We ran r2SCAN meta-GGA on Ge substituting for Si (site 3 of 3) in Ti3MoSi4 in Cmc21 (6.25% Ge) and found that its lattice constant a is 7.337 Å, its lattice constant b is 9.906 Å, its lattice constant c is 6.409 Å, its mean distance from the doped site to its 9 nearest neighbours is 2.602 Å and its change in volume per atom is 0.539 %. When Sn₃Mg₆Sr₂ in P6̄2m is calculated with r2SCAN meta-GGA, the volume is 28.2 Å³/atom. When a sheet of VTe2 in R3m (4 layers) is calculated with r2SCAN+D3(BJ), the cleavage energy is 0.42 J/m2. When a (100) slab of CdLiPSe₄ in I4̄ (15.4 Å thick) is calculated with MGGAC, the calculated smallest direct gap is 2.751 eV. We ran r2SCAN+SOC on a (112̄0) slab of Ru₇Mo in P6̄m2 (6.8 Å thick) (remark: doubtful: it includes the strain energy of another functional's geometry) and found that its surface energy is 3.37 J/m2. We ran DFT (PBEsol) on Si substituting for Sn in Co4Ga3Sn in R-3m (1 in 4) and found that its substitution energy is -1.41 eV. We ran HSE06 hybrid DFT on In₂Ag₂S₃Te in C2 and found that its lattice constant a is 13.08 Å, its lattice constant b is 6.009 Å, its lattice constant c is 6.135 Å and its β of the conventional cell is 116.8 °. We ran r2SCAN meta-GGA on GaAuNi₂ in Pmma and found that its volume is 12.9 Å³/atom. When a (010) slab of Ir₅Cr in Cmmm (22.7 Å thick) is calculated with r2SCAN meta-GGA (remark: doubtful: it includes the strain energy of another functional's geometry), the surface energy is 2.94 J/m2. We ran MS0 on a neutral Ru vacancy (site 2 of 3) in Ru5CoAl6 in P4/mmm (24-atom cell) and found that its density of states within about 0.4 eV of the Fermi level is 0.675 states/eV per atom. When Ga₂MgGeN₄ in Pmm2 is calculated with DD-RSH-CAM, the median energy of the optical transitions is 9.431 eV. When Pb₃SnOs₄V₄Li₄ in P4̄3m is calculated with DFT-LDA (remark: doubtful: it includes the strain energy of another functional's geometry), the energy of mixing from LiVOsSn and LiVOsPb in the F-43m structure is -0.150 meV/atom. When the (001) surface of Ca2BiF in P4/nmm (8.8 Å film) is calculated with r2SCAN+D3(BJ)-ATM+SOC, the electron affinity is 2.27 eV. We ran RS-DDH on a Cu atom occupying a Mn lattice site in MnFrF₃ in Pm3̄m (site fraction 1/6) and found that its calculated widest gap near the Fermi level is 3.814 eV, its calculated gap between filled and empty levels is 3.814 eV, its net spin moment of the cell is 4 μB and its largest spin moment on one atom is 4.534 μB. When 6H-Ta₂Ba₄O₉ in P6₃/m is calculated with M06-HF, the calculated widest gap near the Fermi level is 11.48 eV and the calculated gap between filled and empty levels is 11.48 eV. When InSr₂ in I4/mmm is calculated with mTASK, the density of states within about 0.4 eV of the Fermi level is 0.552 states/eV per atom.